According to PBE+D3(BJ), Zn4SSe2Te (Amm2) (remark: doubtful: it includes the strain energy of another functional's geometry) has a formation energy per atom of -0.60 eV per atom.
At the PBEsol+D3(BJ) level, zinc blende BeO shows a formation energy per atom of -2.85 eV per atom. Measurements on BeO (bromellite, P63mc) find a formation enthalpy of -609.4 kJ/mol (298.15 K).
At the LAK level, C4 Hf3 N1 Zr2 (R3m) (remark: doubtful: it includes the strain energy of another functional's geometry) shows a formation energy per atom of -1.23 eV per atom.
At the r²SCAN level, Ag1 Al3 (C2/m) (input structure in space group C2/m) (remark: doubtful: it includes the strain energy of another functional's geometry) shows a formation energy per atom of 0.02 eV per atom.
At the vdW-DF level, B3 N4 Sb1 (Pmm2) (remark: doubtful: it includes the strain energy of another functional's geometry) shows a formation energy per atom of -0.17 eV per atom.
At the r2SCAN+rVV10 level, In2 S1 Te1 (Fmmm) (remark: doubtful: it includes the strain energy of another functional's geometry) shows a formation energy per atom of -0.43 eV per atom.
At the PBE level, Ga1 Pt3 Sn1 Zn3 (Amm2) shows a formation energy per atom of -0.33 eV per atom.
At the rev-vdW-DF2 level, Nb1 S5 Se3 W3 (P3m1) shows a formation energy per atom of -0.86 eV per atom.